formula & space group & functional & result \\
\hline
Rb$_2$Tl$_3$InBr$_6$ & C2/m, No. 12 & r2SCAN+rVV10 & distance between the nearest indium and bromine atoms 3.29 Å; distance between the nearest thallium and bromine atoms 3.30 Å; distance between the nearest rubidium and bromine atoms 3.36 Å \\
Ba$_4$CrNb$_3$O$_{12}$ & Im$\bar{3}$m, No. 229 & r2SCAN+U & distance between the nearest niobium and oxygen atoms 2.02 Å; distance between the nearest chromium and oxygen atoms 2.05 Å; distance between the nearest barium and oxygen atoms 2.88 Å \\
ScCoAl$_4$ & Cmcm, No. 63 & DFT-r2SCAN & distance between the nearest cobalt and aluminum atoms 2.28 Å; nearest-neighbour spacing d(Al–Al) 2.56 Å; distance between the nearest scandium and aluminum atoms 2.93 Å \\
Ti$_4$Ta$_2$Si$_3$C$_3$ & C2/c, No. 15 & DFT-r2SCAN & distance between the nearest titanium and carbon atoms 2.12 Å; distance between the nearest tantalum and carbon atoms 2.15 Å; distance between the nearest titanium and silicon atoms 2.65 Å \\
C$_5$H$_{16}$NO$_5$P & P$\bar{1}$, No. 2 & r2SCAN+rVV10 & distance between the nearest hydrogen and oxygen atoms 1.01 Å; distance between the nearest carbon and hydrogen atoms 1.09 Å; distance between the nearest carbon and nitrogen atoms 1.50 Å; distance between the nearest phosphorus and oxygen atoms 1.51 Å \\
Ca$_2$IrO$_4$ & P$\bar{6}$2m, No. 189 & DFT-r2SCAN & distance between the nearest iridium and oxygen atoms 2.00 Å; distance between the nearest calcium and oxygen atoms 2.27 Å \\
SrAu$_4$Sn & F$\bar{4}$3m, No. 216 & DFT-r2SCAN & nearest-neighbour spacing d(Au–Au) 2.83 Å; distance between the nearest gold and tin atoms 3.32 Å; distance between the nearest strontium and gold atoms 3.32 Å \\
pyrite-type MgTe2 & Pa-3 & r2SCAN+rVV10 & nearest-neighbour spacing d(Te–Te) 2.76 Å; distance between the nearest magnesium and tellurium atoms 2.95 Å \\
AlO(OH) & Pmn21 & DFT-r2SCAN & distance between the nearest oxygen and hydrogen atoms 1.02 Å; distance between the nearest aluminum and oxygen atoms 1.86 Å \\
monoclinic cobalt metavanadate & - & r2SCAN+U & distance between the nearest vanadium and oxygen atoms 1.67 Å; distance between the nearest cobalt and oxygen atoms 1.99 Å \\
Ti2CoGa3 & P63/mmc & DFT-r2SCAN & distance between the nearest cobalt and gallium atoms 2.45 Å; distance between the nearest titanium and gallium atoms 2.84 Å \\
Nb3V3Sn2 & Pmm2 & DFT-r2SCAN & nearest-neighbour spacing d(V–V) 2.45 Å; distance between the nearest niobium and vanadium atoms 2.53 Å; nearest-neighbour spacing d(Nb–Nb) 2.55 Å; distance between the nearest vanadium and tin atoms 2.84 Å \\
Li$_3$Pd$_3$Zn$_2$ & R3m, No. 160 & DFT-r2SCAN & distance between the nearest lithium and palladium atoms 2.58 Å; distance between the nearest palladium and zinc atoms 2.58 Å; distance between the nearest lithium and zinc atoms 2.61 Å \\
Zr$_3$Zn$_2$Ga & Cmmm, No. 65 & DFT-r2SCAN & distance between the nearest zirconium and zinc atoms 2.88 Å; distance between the nearest zirconium and gallium atoms 2.91 Å \\
Na$_3$PdAs$_3$ & C2/m, No. 12 & DFT-r2SCAN & nearest-neighbour spacing d(As–As) 2.45 Å; distance between the nearest palladium and arsenic atoms 2.55 Å; distance between the nearest sodium and arsenic atoms 2.95 Å \\
ScHf & R$\bar{3}$m, No. 166 & DFT-r2SCAN & nearest-neighbour spacing d(Hf–Hf) 3.09 Å; nearest-neighbour spacing d(Sc–Sc) 3.22 Å \\
Sc$_6$CoBi$_2$ & P$\bar{6}$2m, No. 189 & DFT-r2SCAN & distance between the nearest scandium and cobalt atoms 2.66 Å; distance between the nearest scandium and bismuth atoms 3.07 Å \\
Li$_2$PbPuCl$_8$ & P$\bar{1}$, No. 2 & r2SCAN+U & distance between the nearest lithium and chlorine atoms 2.34 Å; distance between the nearest plutonium and chlorine atoms 2.58 Å; distance between the nearest lead and chlorine atoms 2.84 Å \\
Rb$_3$Sm$_3$ZrSe$_8$ & R$\bar{3}$m, No. 166 & r2SCAN+rVV10 & distance between the nearest zirconium and selenium atoms 2.74 Å; distance between the nearest samarium and selenium atoms 2.90 Å; distance between the nearest rubidium and selenium atoms 3.40 Å \\
Ti$_2$NbZnN & P4/mmm, No. 123 & DFT-r2SCAN & distance between the nearest titanium and nitrogen atoms 2.01 Å; distance between the nearest niobium and nitrogen atoms 2.17 Å; distance between the nearest niobium and zinc atoms 2.85 Å \\
NiRhB & Fdd2, No. 43 & DFT-r2SCAN & distance between the nearest nickel and boron atoms 2.02 Å; distance between the nearest rhodium and boron atoms 2.02 Å \\
Ti6MnAs2 & P-62m & DFT-r2SCAN & distance between the nearest titanium and manganese atoms 2.43 Å; distance between the nearest titanium and arsenic atoms 2.64 Å \\
La$_3$PSe$_2$ & P$\bar{3}$m1, No. 164 & r2SCAN+rVV10 & distance between the nearest lanthanum and phosphorus atoms 2.97 Å; distance between the nearest lanthanum and selenium atoms 3.04 Å \\
TlSnBrF$_2$ & P2$_1$/m, No. 11 & r2SCAN+rVV10 & distance between the nearest tin and fluorine atoms 2.03 Å; distance between the nearest thallium and fluorine atoms 2.70 Å; distance between the nearest thallium and bromine atoms 3.07 Å \\